{"formula": "amorphous SiO2 surface with an OH density of 4.1 nm⁻²", "case": "reaction O-H* + Ta(NtBu)(NMe2)3 → O-Ta(NtBu)(NMe2)2* + HNMe2 (Ta(NtBu)(NMe2)3 = (tert-butylimido)tris(dimethylamido)tantalum) at a full inhibitor layer of (dimethylamino)trimethylsilane (bound by SiMe3(NMe2) + H* → SiC3H9* + C2H7N; 2.8 per nm²), less one molecule per cell,, 1.45 nm² cell", "xc": "HSE06-D3(BJ)//r2SCAN+rVV10", "remark": "not checked against measurements; includes a rearrangement of the surface; one patch of a glass that a learned potential made; the slab has a lower form", "inhibitor-induced shift in transition-state energy (inhibited minus uninhibited surface, each at its best site) [eV]": 0.63}